DFT results

DFT (r2SCAN) predicts that CrAu4 in I4/m (at 300 K) has a cubic forces at classical thermal displacements percent of harmonic of 22, a four phonon percent of heat carrying phonons scattering of 13 and a tunnelling percent of conductivity of 8.
DFT (r2SCAN) predicts that MnInHfS$_{3}$ (manganese indium hafnium sulfide) in #63 (at 300 K) has a cubic forces at classical thermal displacements percent of harmonic of 21, a four phonon percent of heat carrying phonons scattering of 26 and a tunnelling percent of conductivity of 17.
DFT (r2SCAN) predicts that CaSc2O4 in Pnma (at 300 K) has a cubic forces at classical thermal displacements percent of harmonic of 13, a four phonon percent of heat carrying phonons scattering of 9 and a tunnelling percent of conductivity of 10.
r2SCAN+rVV10 gives BaGeS$_{2}$ in #14 (at 600 K) a cubic forces at classical thermal displacements percent of harmonic of 29, a four phonon percent of heat carrying phonons scattering of 20 and a tunnelling percent of conductivity of 32.
DFT (r2SCAN) predicts that VIrGe (vanadium iridium germanide) in #216 (at 300 K) has a cubic forces at classical thermal displacements percent of harmonic of 13, a four phonon percent of heat carrying phonons scattering of 3 and a tunnelling percent of conductivity of 1.
r2SCAN+rVV10 predicts that MnGaAlSe4 in I-4 (at 300 K) has a cubic forces at classical thermal displacements percent of harmonic of 18, a four phonon percent of heat carrying phonons scattering of 9 and a tunnelling percent of conductivity of 1.
DFT (r2SCAN) predicts that Na5PuO6 in C2/m (at 300 K) has a cubic forces at classical thermal displacements percent of harmonic of 17, a four phonon percent of heat carrying phonons scattering of 18 and a tunnelling percent of conductivity of 12.
DFT (r2SCAN) gives half-Heusler ZrPdPb in #216 (at 300 K) a cubic forces at classical thermal displacements percent of harmonic of 15, a four phonon percent of heat carrying phonons scattering of 4 and a tunnelling percent of conductivity of 0.00.